{"formula": "BaLaCuSeS2", "sg": "Cmcm", "xc": "r²SCAN+rVV10", "electron effective mass along a [mₑ]": 0.42, "me*[001] [mₑ]": 1.0, "b-axis electron effective mass [mₑ]": 1.1}